According to harmonic transition-state theory on optB88-vdW//rev-vdW-DF2, cyclo[C(CHCH2)CHCHCHCHCH](ads) + O(ads) → cyclo[C(CHCH)CHCHCHCHCH](ads) + OH(ads) on Ru(0001) (remark: the same calculation in rev-vdW-DF2 missed its lab check on barriers) has a log10 of the forward rate constant in s⁻¹ at 200 °C, per site at unit coverages of -2.3, a log10 of the forward rate constant in s⁻¹ at 300 °C, per site at unit coverages of 0.4, a log10 of the forward rate constant in s⁻¹ at 400 °C, per site at unit coverages of 2.3 and a log10 of the reverse rate constant in s⁻¹ at 300 °C, per site at unit coverages of 4.5.